r²SCAN+U+rVV10 gives Na₂PbNiCl₆ (R3) a me* (DOS) of 18 m₀, a NC (300 K) of 2e+21 cm⁻³, an E(next same-spin CB) − E(lowest CB) of 0.02 eV, a hole mass of 2.4 m₀, a valence-band density-of-states effective mass of 2.1 m₀ and an effective density of states for holes at T = 300 K of 7.9e+19 cm⁻³.

r²SCAN gives MgOs₂O₆ (P4₂/mnm) a heat of formation of -1.58 eV/atom.

r²SCAN gives CaLa4Au5 (P4/mmm) an incompressibility of 65 GPa.

r²SCAN gives GdAgW₂O₈ (C2/m) a hole effective mass mh* at 12° from the (100) normal of 1.3 m₀ and a hole band mass in a direction inclined at 12° to [001] of 8.9 m₀.

HSE06 predicts that CsIn₂WF₈ (P-1) has a largest sphere-integrated W moment magnitude of 0.89 μB.

HSE06 predicts that Ag2NiRhO4 (P2/m) has a calculated band gap of 0.00 eV.

r²SCAN+rVV10 predicts that LiOH (P4/nmm) has a per-atom electron population of the occupied O(2p) states of 5.3, a mean energy of the filled oxygen 2p states measured from the valence band edge of -1.82 eV, a per-atom electron population of the occupied H(1s) states of 0.3 and a mean energy of the filled hydrogen 1s states measured from the valence band edge of -4.71 eV.

r²SCAN predicts that Sc3P2S (P-3m1) has a D(EF) of 0.25 per eV per atom.

r²SCAN gives TiAu₄ (Immm) a partial DOS of Ti 3d states at EF per eV and Ti atom of 1.31 and a partial DOS of Au 5d states at EF per eV and Au atom of 0.077.

r²SCAN predicts that CaPd₂Ge₂ (P4/nmm) has a ħω_p (intraband, unscreened) of 5.33 eV, an unscreened plasma energy (minimum over polarisation directions) of 3.48 eV, a lowest plasmon energy of 13.00 eV, a plasmonic FOM (−Re ε/Im ε) at 633 nm of 1.1, a solar absorptance of an opaque sample of 30 % and a daylight transmittance of a 10 nm film of 42 %.

r²SCAN predicts that LiPaNS (R-3m) has a V/N of 16.6 Å3/atom.

r²SCAN+U+rVV10 predicts that K₂CaVCl₆ (Fm-3m) has a highest spin moment in any atom-centred sphere of 2.47 μB.